First-principles data

Co$_{7}$Mn in P4/mmm; PBEsol; density of states within about 0.2 eV of the Fermi energy: 1.496 states/eV per atom; spin polarization around the Fermi energy: -19.58 %; maximum local spin moment: 1.648 Bohr magnetons